DFT results

According to DFT-PBEsol, α-Ti (P6_3/mmc) (-2.4% uniaxial strain along [1-100], other dimensions held) has a resistivity ρ at 300 K of 48 micro-ohm cm. Measurements on unstrained Ti (α, hcp, P63/mmc) find a resistivity of 42 μΩ cm (293 K). At the DFT-PBEsol level, Au5Sn (C2) shows a theoretical density of 17.08 g cm⁻³, an average nearest-neighbour interatomic distance of 2.889 Å, a unit-cell parameter a of 8.845 Å, a b-axis length of 5.085 Å, a lattice parameter c of 5.648 Å and a β (conventional cell) of 122.3 degrees. Experiment gives Au5Sn (ζ', hcp, R32) a density of 17.08 g/cm³. According to DFT-r2SCAN, BeO (F-43m) (+2% biaxial strain in the (110) plane) has a total energy per atom referenced to zero strain of 8.372 meV per atom and an average in-plane normal stress (+ tensile, − compressive) of 9.992 GPa. At the MACE-MPA-0 (machine-learned potential) level, TaVSi (Imma) shows an E_f of -0.5 eV per atom. According to DFT-HSE06, Pt4AuCuSn2 (Amm2) has a calculated energy band gap of 0.0 eV. At the DFT-r2SCAN level, ZrAuIn (P6_3/mmc) shows a density of states N(E) averaged over approximately E_F ± 0.2 eV of 0.333 states/eV per atom and an energy relative to the F-43m phase of 117.8 meV per atom. At the optB88-vdW level, NiB (P63/mmc) shows a density of states N(E) averaged over approximately E_F ± 0.2 eV of 0.565 states/eV per atom and an average Fermi velocity of 3.808 10⁵ m/s. According to DFT-HSE06, MgNiTh2N4 (Pmm2) (+4.5% shear strain between [001] and [100]) has a total energy per atom referenced to zero strain of 1.681 meV per atom and a shearing stress of 0.775 GPa. According to DFT-PBEsol, Lu5InWO12 (P1) (remark: doubtful) has a reciprocal of the direction-averaged inverse hole effective mass of 2.075 mₑ. According to DFT-HSE06, MgZnSn2O6 (Imm2) has a mean atomic volume of 17 A^3/atom. According to PET-MAD-S 1.6+D3(BJ) (machine-learned potential), ZrTi3F8 (R3m) has a c44 of 2.67 GPa, an ω_max(Γ) of the simulation cell of 571.0 cm-1, a ΔE_mix vs. R3m TiF2 and R3m ZrF2 of 18.20 meV per atom and a VRH Poisson's ratio of 0.273. At the DFT (LDA) level, SrMg4S5 (C2/m) (remark: doubtful: it includes the strain energy of another functional's geometry) shows an E_f of -1.7 eV per atom.